DFT results

According to r2SCAN, Pt1 Y2 in Pnma, No. 62 has a bulk modulus of 74 GPa.
At the r2SCAN level, O1 Zr2 in P312, No. 149 shows a bulk modulus of 164 GPa.
According to r2SCAN, Au1 Bi1 Y1 in F-43m, No. 216 has a bulk modulus of 73 GPa.
At the r2SCAN+D4 level, ordered ZrSe<sub>1.5</sub>S<sub>1.5</sub> in Pm, No. 6 shows a bulk modulus of 36 GPa.
At the r2SCAN+U level, BaTa2V2O11 in R-3m shows a bulk modulus of 95 GPa.
According to r2SCAN+U, CaMnZr2O6 in R3 has a bulk modulus of 145 GPa.
According to r2SCAN, C2 Nb1 Ti3 in R-3m, No. 166 has a bulk modulus of 159 GPa.
According to r2SCAN+U, C1 Co6 O42 Si11 Sr12 in P1, No. 1 has a bulk modulus of 91 GPa.
According to r2SCAN, ordered Hf<sub>0.5</sub>Ti<sub>0.5</sub>C in R-3m, No. 166 has a bulk modulus of 250 GPa.
At the r2SCAN level, B2 Cd1 Hf1 O6 in R-3, No. 148 shows a bulk modulus of 148 GPa.
At the r2SCAN level, ordered HgSe<sub>0.25</sub>S<sub>0.75</sub> in Pmn2<sub>1</sub>, No. 31 shows a bulk modulus of 56 GPa.
According to r2SCAN, Ca1 Mg5 in P-62m, No. 189 has a bulk modulus of 27 GPa.
At the r2SCAN+rVV10 level, In7NbSe20 in P1 shows a bulk modulus of 17 GPa.
At the r2SCAN+rVV10 level, antiperovskite La<sub>3</sub>AlN shows a bulk modulus of 71 GPa.
At the r2SCAN+rVV10 level, Cu3PSe4 in Pmn21 shows a bulk modulus of 76 GPa.
According to r2SCAN, monazite-type calcium selenate in P2<sub>1</sub>/c, No. 14 has a bulk modulus of 70 GPa.